Computed values

the reaction CNH2* → CNH* + H* on Al-terminated D023-ZrAl3(110) by harmonic transition-state theory on rev-vdW-DF2 (remark: this method missed its lab check on barriers) → log10 of the forward rate coefficient in s⁻¹ at 200 °C 3.0, log10 of the forward rate coefficient in s⁻¹ at 300 °C 4.7, log10 of the forward rate coefficient in s⁻¹ at 400 °C 5.9, log10(k_rev/s⁻¹) at 300 °C, per site at unit coverages 4.0
reaction MoO2(acac)2* + O* → MoO2(CH3C(O)CC(CH3)O)(acac)* + OH* on Mo(110) precovered with 4.6 O per nm², 1.75 nm² cell, acac: acetylacetonate by harmonic transition-state theory on optB88-vdW//rev-vdW-DF2 (remark: the same calculation in rev-vdW-DF2 missed its lab check on clean surfaces' barriers; may be too fast, as any rise to the separated fragments isn't counted) → common logarithm of the rate constant of the forward reaction in s⁻¹ per site, at 200 °C and unit coverages -0.1, common logarithm of the rate constant of the forward reaction in s⁻¹ per site, at 300 °C and unit coverages 2.3, common logarithm of the rate constant of the forward reaction in s⁻¹ per site, at 400 °C and unit coverages 3.9
the reaction SiH2I2* → SiH2I* + I* on Si-terminated C54-TiSi2(111) precovered with 5.9 I per nm², 1.36 nm² cell by harmonic transition-state theory on optB88-vdW//rev-vdW-DF2 (remark: the same calculation in rev-vdW-DF2 missed its lab check on clean surfaces' barriers; the layer has a lower arrangement that the search missed; the surface itself rearranges) → log10 of the forward rate coefficient in s⁻¹ at 200 °C -3.8, log10 of the forward rate coefficient in s⁻¹ at 300 °C -1.1, log10 of the forward rate coefficient in s⁻¹ at 400 °C 0.9, log10 of the reactive sticking coefficient at 300 °C, neglecting site blocking by the layer -12.5
Al(CH3)ClF* dissociation to Al(CH3)F* + Cl* on the RuAl(110) surface exposing both Al and Ru by harmonic transition-state theory on optB88-vdW//rev-vdW-DF2 (remark: the same calculation in rev-vdW-DF2 missed its lab check on barriers) → log10 of the forward rate coefficient in s⁻¹ at 200 °C 11.3, log10 of the forward rate coefficient in s⁻¹ at 300 °C 11.6, log10 of the forward rate coefficient in s⁻¹ at 400 °C 11.7, log10(k_rev/s⁻¹) at 300 °C, per site at unit coverages 12.7, base-10 logarithm of the reactive sticking coefficient at 300 °C 0.0
hydrogen loss from adsorbed CH3OH (CH3OH* → CH3O* + H*) on the Rh(111) slab carrying 1.9 preadsorbed C5H4Me groups per nm², 1.57 nm² cell by harmonic transition-state theory on optB88-vdW//rev-vdW-DF2 (remark: the same calculation in rev-vdW-DF2 missed its lab check on clean surfaces' barriers) → log10 of the forward rate coefficient in s⁻¹ at 200 °C 6.2, log10 of the forward rate coefficient in s⁻¹ at 300 °C 7.1, log10 of the forward rate coefficient in s⁻¹ at 400 °C 7.7, log10(k_rev/s⁻¹) at 300 °C, per site at unit coverages 6.9
the reaction BHN(C(CH3)(NCH3))(CH3)* → Me-amd* + BH* on Co(0001), Me-amd: N,N'-dimethylacetamidinate by harmonic transition-state theory on RPBE//rev-vdW-DF2 → log10 of the forward rate coefficient in s⁻¹ at 200 °C 7.3, log10 of the forward rate coefficient in s⁻¹ at 300 °C 8.5, log10 of the forward rate coefficient in s⁻¹ at 400 °C 9.3, log10(k_rev/s⁻¹) at 300 °C, per site at unit coverages 8.3
the reaction RhCl(CO)2* → RhCl(CO)* + CO* on Al/Rh-terminated RhAl(110) precovered with 15.8 Rh per nm², 1.01 nm² cell by harmonic transition-state theory on r2SCAN+rVV10//rev-vdW-DF2 (remark: the same calculation in rev-vdW-DF2 missed its lab check on clean surfaces' barriers; the surface itself rearranges; may be too fast, as any rise to the separated fragments isn't counted) → log10 of the forward rate coefficient in s⁻¹ at 200 °C 10.6, log10 of the forward rate coefficient in s⁻¹ at 300 °C 11.0, log10 of the forward rate coefficient in s⁻¹ at 400 °C 11.3, base-10 logarithm of the reactive sticking coefficient at 300 °C 0.0
surface reaction Si3H8(a) → SiH3SiH2(a) + SiH3(a) on Si-terminated NbSi2(10-12) with Cl preadsorbed at 9.1 atoms nm⁻², 1.53 nm² cell by harmonic transition-state theory on optB88-vdW//rev-vdW-DF2 (remark: the same calculation in rev-vdW-DF2 missed its lab check on clean surfaces' barriers; the surface itself rearranges; an adsorbed state may be short-lived; it may split as it lands; the layer has a lower arrangement that the search missed; the layer rearranges into a higher form than its reference, and a lower one may exist; the search may have missed a lower arrangement of the layer; may include a further rebuilding of the surface; getting through the layer probably has a higher barrier; only an estimate, as no saddle converged) → log10 of the forward rate coefficient in s⁻¹ at 200 °C -10.0, log10 of the forward rate coefficient in s⁻¹ at 300 °C -6.6, log10 of the forward rate coefficient in s⁻¹ at 400 °C -4.2
the reaction SiH3CH3* → CH3* + SiH3* on Si-terminated tetragonal MoSi2(112) precovered with 4.0 N(CH3)2 per nm², 1.24 nm² cell by harmonic transition-state theory on rev-vdW-DF2 (remark: this method missed its lab check on clean surfaces' barriers; the barrier may be too low, as DFT didn't follow the whole path) → log10 of the forward rate coefficient in s⁻¹ at 200 °C -6.6, log10 of the forward rate coefficient in s⁻¹ at 300 °C -3.2, log10 of the forward rate coefficient in s⁻¹ at 400 °C -0.8, log10 of the reactive sticking coefficient at 300 °C, neglecting site blocking by the layer -16.0
SiH3N(CH3)2(ads) → N(CH3)2(ads) + SiH3(ads) on iPr-dad-precovered Ni/Si-terminated NiSi(111) (0.6 iPr-dad per nm²), 1.54 nm² cell, iPr-dad: 1,4-diisopropyl-1,4-diazabutadiene by harmonic transition-state theory on rev-vdW-DF2 (remark: this method missed its lab check on clean surfaces' barriers; an adsorbed state may be short-lived; may be too fast, as any rise to the separated fragments isn't counted) → log10 of the forward rate coefficient in s⁻¹ at 200 °C 12.8, log10 of the forward rate coefficient in s⁻¹ at 300 °C 12.8, log10 of the forward rate coefficient in s⁻¹ at 400 °C 12.8
elementary step Ru(cyclo[C(CHCH3)CHCHCHCH])(ads) → Ru(ads) + cyclo[C(CHCH3)CHCHCHCH](ads) on the Ru(10-11) surface by harmonic transition-state theory on rev-vdW-DF2 (remark: this method missed its lab check on barriers; an adsorbate's ring lies on the surface, and has nearly left its metal) → log10 of the forward rate coefficient in s⁻¹ at 200 °C 10.1, log10 of the forward rate coefficient in s⁻¹ at 300 °C 10.6, log10 of the forward rate coefficient in s⁻¹ at 400 °C 10.9
reaction Co(iPr-amd)2* → Co(iPr-amd)* + iPr-amd* on Si-terminated CoSi2(111) precovered with 6.1 Co per nm², 1.49 nm² cell, iPr-amd: N,N'-diisopropylacetamidinate by harmonic transition-state theory on r2SCAN+rVV10//rev-vdW-DF2 (remark: the same calculation in rev-vdW-DF2 missed its lab check on clean surfaces' barriers; the program warned about an electronic state; DFT didn't follow the whole path; may be too fast, as any rise to the separated fragments isn't counted; may be bound too weakly, as this method favours another spin) → log10 of the forward rate coefficient in s⁻¹ at 200 °C 13.0, log10 of the forward rate coefficient in s⁻¹ at 300 °C 13.1, log10 of the forward rate coefficient in s⁻¹ at 400 °C 13.1
the reaction Al(CH3)2Cl* → Al(CH3)2* + Cl* on Al-terminated γ-TiAl(110) precovered with 4.4 N(CH3)2 per nm², 1.37 nm² cell by harmonic transition-state theory on optB88-vdW//rev-vdW-DF2 (remark: the same calculation in rev-vdW-DF2 missed its lab check on clean surfaces' barriers; the saddle has no imaginary mode on a rigid slab; the layer rearranges into a higher form than its reference, and a lower one may exist; may be too fast, as any rise to the separated fragments isn't counted) → log10 of the forward rate coefficient in s⁻¹ at 200 °C 0.8, log10 of the forward rate coefficient in s⁻¹ at 300 °C 2.3, log10 of the forward rate coefficient in s⁻¹ at 400 °C 3.4, log10 of the reactive sticking coefficient at 300 °C, neglecting site blocking by the layer -9.2
the reaction Ir(cod)(Cp)* + O* → Ir(Cp)* + cyclo[CH(O)CH2CH2CHCHCH2CH2CH]* on Ir(100), cod: 1,5-cyclooctadiene by harmonic transition-state theory on r2SCAN+rVV10//rev-vdW-DF2 (remark: the same calculation in rev-vdW-DF2 missed its lab check on barriers; the path may rise further; only an estimate, as no saddle converged) → common logarithm of the rate constant of the forward reaction in s⁻¹ per site, at 200 °C and unit coverages -10.0, common logarithm of the rate constant of the forward reaction in s⁻¹ per site, at 300 °C and unit coverages -6.0, common logarithm of the rate constant of the forward reaction in s⁻¹ per site, at 400 °C and unit coverages -3.1, log10(k_rev/s⁻¹) at 300 °C, per site at unit coverages -33.4
N(CH3)2* dissociation to CH3NCH2* + H* on the Ti5Si3(0001) surface exposing both Si and Ti by harmonic transition-state theory on RPBE//rev-vdW-DF2 (remark: the program warned about an electronic state; the saddle has no imaginary mode on a rigid slab; the saddle is mainly another motion than the bond's breaking) → log10 of the forward rate coefficient in s⁻¹ at 200 °C 4.9, log10 of the forward rate coefficient in s⁻¹ at 300 °C 6.3, log10 of the forward rate coefficient in s⁻¹ at 400 °C 7.3, log10(k_rev/s⁻¹) at 300 °C, per site at unit coverages -3.9
reaction Ti(N(CH3)2)(NH3)(Cp)* → Ti(N(CH3)2)(Cp)* + NH3* on N/Ti-terminated TiN(100) by harmonic transition-state theory on rev-vdW-DF2 (remark: this method missed its lab check on barriers) → log10 of the forward rate coefficient in s⁻¹ at 200 °C 12.2, log10 of the forward rate coefficient in s⁻¹ at 300 °C 12.3, log10 of the forward rate coefficient in s⁻¹ at 400 °C 12.4, log10(k_rev/s⁻¹) at 300 °C, per site at unit coverages 7.7
breakdown of CH3C(C)(CH2)NH2 already adsorbed on platinum (111) into CH3C(CH2)NH2* and adsorbed C by harmonic transition-state theory on r2SCAN+rVV10//rev-vdW-DF2 (remark: the same calculation in rev-vdW-DF2 missed its lab check on barriers) → log10 of the forward rate coefficient in s⁻¹ at 200 °C 7.4, log10 of the forward rate coefficient in s⁻¹ at 300 °C 8.7, log10 of the forward rate coefficient in s⁻¹ at 400 °C 9.5, log10(k_rev/s⁻¹) at 300 °C, per site at unit coverages 2.4
Hf(HI)NI2* fragmentation step giving HfNI2* + HI* on a HfN(100) slab with an Hf/N mixed termination by harmonic transition-state theory on r2SCAN+rVV10//rev-vdW-DF2 (remark: the same calculation in rev-vdW-DF2 missed its lab check on barriers; freeing the products takes more than this barrier; a reactant or product has no intact minimum) → log10 of the forward rate coefficient in s⁻¹ at 200 °C 10.5, log10 of the forward rate coefficient in s⁻¹ at 300 °C 10.9, log10 of the forward rate coefficient in s⁻¹ at 400 °C 11.1
reaction Cu(iPr-amd)* → Cu(CH3CH(CH2)NC(CH3)NCH(CH3)CH3)* + H* on Al-terminated θ-CuAl2(001) precovered with 5.5 C2H5 per nm², 1.83 nm² cell, iPr-amd: N,N'-diisopropylacetamidinate by harmonic transition-state theory on r2SCAN+rVV10//rev-vdW-DF2 (remark: the same calculation in rev-vdW-DF2 missed its lab check on clean surfaces' barriers; the surface itself rearranges; the layer rearranges into a higher form than its reference, and a lower one may exist; an adsorbed state may be short-lived; may be too fast, as any rise to the separated fragments isn't counted) → log10 of the forward rate coefficient in s⁻¹ at 200 °C -6.1, log10 of the forward rate coefficient in s⁻¹ at 300 °C -2.9, log10 of the forward rate coefficient in s⁻¹ at 400 °C -0.6
the reaction SiH3N(CH3)2* → SiH2N(CH3)2* + H* on Si-terminated PtSi(011) (axes b < a < c) precovered with 17.7 Pt per nm², 1.58 nm² cell by harmonic transition-state theory on optB88-vdW//rev-vdW-DF2 (remark: the same calculation in rev-vdW-DF2 missed its lab check on clean surfaces' barriers; an adsorbed state may be short-lived; it may split as it lands; the saddle has no imaginary mode on a rigid slab; may be too fast, as any rise to the separated fragments isn't counted) → log10 of the forward rate coefficient in s⁻¹ at 200 °C 11.9, log10 of the forward rate coefficient in s⁻¹ at 300 °C 11.9, log10 of the forward rate coefficient in s⁻¹ at 400 °C 12.0
reaction Al(CH3CH(CH2)CH3)(iPr-amd)* → Al(iPr-amd)* + CH3CH(CH2)CH3* on Al/Cu-terminated η2-CuAl(001) (axes b < c < a), iPr-amd: N,N'-diisopropylacetamidinate by harmonic transition-state theory on rev-vdW-DF2 (remark: this method missed its lab check on barriers) → log10 of the forward rate coefficient in s⁻¹ at 200 °C 6.3, log10 of the forward rate coefficient in s⁻¹ at 300 °C 8.0, log10 of the forward rate coefficient in s⁻¹ at 400 °C 9.2, log10(k_rev/s⁻¹) at 300 °C, per site at unit coverages 9.9
the reaction Ta(CH3O)3(NH2)* → Ta(CH3O)2(NH2)* + CH3O* on N-terminated ε-TaN(10-11) by harmonic transition-state theory on r2SCAN+rVV10//rev-vdW-DF2 (remark: the same calculation in rev-vdW-DF2 missed its lab check on barriers) → log10 of the forward rate coefficient in s⁻¹ at 200 °C 5.3, log10 of the forward rate coefficient in s⁻¹ at 300 °C 6.8, log10 of the forward rate coefficient in s⁻¹ at 400 °C 7.8, log10(k_rev/s⁻¹) at 300 °C, per site at unit coverages 4.3
SiH3CH3(ads) → SiH2CH3(ads) + H(ads) on TaSi2(10-12) (Si termination, Ta precoverage 17.7 nm⁻²), 1.53 nm² cell by harmonic transition-state theory on rev-vdW-DF2 (remark: this method missed its lab check on clean surfaces' barriers; it may split as it lands; the layer has a lower arrangement that the search missed; further bonds break past the saddle) → log10 of the forward rate coefficient in s⁻¹ at 200 °C 10.0, log10 of the forward rate coefficient in s⁻¹ at 300 °C 10.6, log10 of the forward rate coefficient in s⁻¹ at 400 °C 10.9
dissociation of Si2H6* into SiH3SiH2* and H* on the Si-terminated (112) surface of tetragonal WSi2 precovered with 14.5 Si/nm², 1.24 nm² cell by harmonic transition-state theory on optB88-vdW//rev-vdW-DF2 (remark: the same calculation in rev-vdW-DF2 missed its lab check on clean surfaces' barriers; the surface itself rearranges; the layer rearranges into a lower form than its reference; an adsorbed state may be short-lived; the search may have missed a lower arrangement of the layer) → log10 of the forward rate coefficient in s⁻¹ at 200 °C 8.1, log10 of the forward rate coefficient in s⁻¹ at 300 °C 8.7, log10 of the forward rate coefficient in s⁻¹ at 400 °C 9.1
the reaction Zr(MeCp)2* + H* → Zr(MeCp)* + MeCpH* on Si-terminated ZrSi2(021) (axes c < a < b), MeCpH: 1-methylcyclopentadiene by harmonic transition-state theory on r2SCAN+rVV10//rev-vdW-DF2 (remark: the same calculation in rev-vdW-DF2 missed its lab check on barriers; the saddle is only one stage's, and another may be higher; DFT didn't follow the whole path) → common logarithm of the rate constant of the forward reaction in s⁻¹ per site, at 200 °C and unit coverages -10.3, common logarithm of the rate constant of the forward reaction in s⁻¹ per site, at 300 °C and unit coverages -6.2, common logarithm of the rate constant of the forward reaction in s⁻¹ per site, at 400 °C and unit coverages -3.2, log10(k_rev/s⁻¹) at 300 °C, per site at unit coverages -6.6
the reaction Al(C2H5)3* → Al(C2H5)2* + C2H5* on Al/Sc-terminated Al3Sc(111) precovered with 2.5 acac per nm², 2.03 nm² cell, acac: acetylacetonate by harmonic transition-state theory on RPBE//rev-vdW-DF2 (remark: the layer rearranges into a higher form than its reference, and a lower one may exist; may be too fast, as any rise to the separated fragments isn't counted; the reactant is unbound in this method, so this means little) → log10 of the forward rate coefficient in s⁻¹ at 200 °C 1.7, log10 of the forward rate coefficient in s⁻¹ at 300 °C 3.6, log10 of the forward rate coefficient in s⁻¹ at 400 °C 4.9